Calculated properties

Task: estimate the r²SCAN result for Sn at the Σ7 (321)[-111] symmetric tilt grain boundary in fcc Rh (1.23 solute atoms per nm²) (remark: this method missed its lab check).
Answer: segregation energy from its most stable site in bulk Rh (negative if bound) (most stable site) -0.28 eV